gaseous SiH3Et, name: ethylsilane; G0W0@ωB97X-D3(BJ)//ωB97X-D3(BJ) (remark: not checked against measurements); BE of occupied level 8 (levels counted from the highest, degeneracies grouped): 20.8 eV; BE of occupied level 9 (levels counted from the highest, degeneracies grouped): 24.4 eV
gaseous CFI3, name: fluorotriiodomethane; G0W0@ωB97X-D3(BJ)//ωB97X-D3(BJ) (remark: not checked against measurements); BE of occupied level 8 (levels counted from the highest, degeneracies grouped): 20.3 eV; BE of occupied level 9 (levels counted from the highest, degeneracies grouped): 21.9 eV; BE of occupied level 10 (levels counted from the highest, degeneracies grouped): 24.6 eV; BE of occupied level 11 (levels counted from the highest, degeneracies grouped): 38.9 eV
gaseous SnMe3(OSiH3), name: trimethyl(siloxo)tin; G0W0@ωB97X-D3(BJ)//ωB97X-D3(BJ) (remark: not checked against measurements); BE of occupied level 8 (levels counted from the highest, degeneracies grouped): 15.7 eV; BE of occupied level 9 (levels counted from the highest, degeneracies grouped): 17.7 eV; BE of occupied level 10 (levels counted from the highest, degeneracies grouped): 22.3 eV; BE of occupied level 11 (levels counted from the highest, degeneracies grouped): 22.7 eV; BE of occupied level 12 (levels counted from the highest, degeneracies grouped): 29.1 eV
gaseous SiF3I, name: trifluoroiodosilane; G0W0@ωB97X-D3(BJ)//ωB97X-D3(BJ) (remark: not checked against measurements); BE of occupied level 8 (levels counted from the highest, degeneracies grouped): 20.5 eV; BE of occupied level 9 (levels counted from the highest, degeneracies grouped): 22.5 eV; BE of occupied level 10 (levels counted from the highest, degeneracies grouped): 38.1 eV; BE of occupied level 11 (levels counted from the highest, degeneracies grouped): 39.0 eV